Computed values

Formula; Theory; Remark; log10 k∞ (s⁻¹) at 200 °C; log10 k∞ (s⁻¹) at 300 °C; log10 k∞ (s⁻¹) at 400 °C
gas-phase reaction Hf(OEt)4 → Hf(OH)(OEt)3 + C2H4; transition-state theory on CCSD(T)//PBE0-D3(BJ); not checked against measurements; -17.9; -12.4; -8.5
the gas-phase reaction TaCl4(OEt) → TaHCl4 + MeCHO; transition-state theory on CCSD(T)//PBE0-D3(BJ); "not checked against measurements; the saddle lies below the separated products"; -7.9; -4.2; -1.6
gas-phase reaction TiCp(OtBu)3 → TiCp(OH)(OtBu)2 + Me2C=CH2; transition-state theory on ωB97M-V//PBE0-D3(BJ); not checked against measurements; -11.7; -7.2; -4.1
gas-phase reaction Hf(vinyl)(OMe)3 → HfH(OMe)3 + C2H2; transition-state theory on CCSD(T)//PBE0-D3(BJ); not checked against measurements; -9.6; -5.6; -2.7
the gas-phase reaction TiCl3(StBu) → TiCl3(SH) + Me2C=CH2; transition-state theory on r2SCAN-D4//ωB97M-V; "not checked against measurements; a lower saddle may have been missed"; -1.0; 1.6; 3.4
gas-phase reaction SiH2Cl2 → SiHCl + HCl; transition-state theory on r2SCAN-D4//PBE0-D3(BJ); "not checked against measurements; the saddle lies below the separated products"; -16.7; -11.2; -7.4
gas-phase reaction Zr(tBu)Cl3 → ZrHCl3 + Me2C=CH2; transition-state theory on PBE0-D3(BJ); "not checked against measurements; the saddle lies below the separated products"; -0.4; 2.1; 3.8
gas-phase reaction Ti(NHtBu)(NMe2)3 → Ti(NH2)(NMe2)3 + Me2C=CH2; transition-state theory on PBE0-D3(BJ); not checked against measurements; -17.6; -12.2; -8.4